Mg2Hf2GeO8 in C2, monoclinic was studied in MACE-MPA-0+D3(BJ) (machine-learned potential), where its modulus of rigidity (Hill average) equals 53.17 GPa, its E_VRH equals 139.9 GPa, its VRH Poisson's ratio equals 0.316, its aggregate compressional wave velocity VP equals 5.512 km/s, its transverse sound velocity vt of the polycrystalline aggregate equals 2.861 km/s and its Debye temperature from elastic wave velocities equals 417.3 K.
K2GaAlO4 in P2/m, monoclinic was studied in DFT (PBEsol), where its modulus of rigidity (Hill average) equals 71.28 GPa, its E_VRH equals 179.5 GPa, its VRH Poisson's ratio equals 0.259, its aggregate compressional wave velocity VP equals 7.162 km/s and its transverse sound velocity vt of the polycrystalline aggregate equals 4.082 km/s.